Computed values

We ran r2SCAN+DMFT at 600 K on MoBO3 (No. 167) (double counting: following, kelvin: 600) and found that its magnetic-ion contribution to the states at the poorer edge of the DMFT gap (0 if there is no gap or a wide band sets it) is 86 %.

When monoclinic calcium vanadium oxide CaV$_{2}$O$_{4}$ (P2$_{1}$/c, No. 14) (double counting: following, bands: pbesol, kelvin: 600) is calculated with PBEsol+DMFT at 600 K, the magnetic-ion contribution to the states at the poorer edge of the DMFT gap (0 if there is no gap or a wide band sets it) is 88 %.

When orthorhombic terbium copper oxide TbCuO$_{3}$ (Pnma, No. 62) (u: 13.0, double counting: following, kelvin: 600) is calculated with r2SCAN+DMFT at 600 K with U = 13 eV (remark: 4f levels left out), the magnetic-ion contribution to the states at the poorer edge of the DMFT gap (0 if there is no gap or a wide band sets it) is 0.00 %.